With r²SCAN+rVV10, we obtain for the non-polar Pbcn phase of HfO₂ with 6.25% of the cations replaced by Si and 6.25% by Ti (zero external stress, random alloy modelled by one Hf₂₈Si₂Ti₂O₆₄ SQS) (remark: not checked against measurements) a calculated electronic band gap (counting any defect levels) of 3.69 eV.